hexagonal Bi2VZr3Sc3 in P-62m by SOGGA => N(E) within ~0.2 eV of E_F 0.973 states/eV per atom
hexagonal BiAgCa in P-6m2, using the CaAgSb cell parameters by SCAN => N(E) within ~0.2 eV of E_F 0.260 states/eV per atom
tetragonal Al8Cu in I4/mmm by LDA => N(E) within ~0.2 eV of E_F 0.323 states/eV per atom
monoclinic PdCo3Ge4 in C2/m by HSE06 => N(E) within ~0.2 eV of E_F 0.237 states/eV per atom